At the rev-vdW-DF2 level, the reaction H2* → 2 H* on Al/Cu-terminated θ-CuAl2(101) (remark: this method missed its lab check; only an estimate, as no saddle converged) shows an activation barrier from the adsorbed reactant of 0.68 eV and an energy of the transition state relative to the gas-phase reactant of 0.63 eV.
According to HSE06, the C_N–Mg_Si complex in beta-N4Si3 (most favourable atomic arrangement for each defect charge) (remark: the pair may not be bound; the supercell may bias an open shell's anisotropy; not checked against measurements) has a change in formation energy at a hydrostatic volume change of -1.5% (charge -2, Fermi level at the valence band top) of 324 meV, a change in formation energy at a hydrostatic volume change of +1.5% (charge -2, Fermi level at the valence band top) of -325 meV, a change in formation energy at -2% biaxial strain in the (001) plane (charge -2, Fermi level at the valence band top) of 490 meV, a change in formation energy at +2% biaxial strain in the (001) plane (charge -2, Fermi level at the valence band top) of -555 meV, a change in formation energy at -1% strain under uniaxial stress along [100] in the most favourable orientation (charge -2, Fermi level at the valence band top) of 27 meV and a change in formation energy at +1% strain under uniaxial stress along [100] in the most favourable orientation (charge -2, Fermi level at the valence band top) of -122 meV.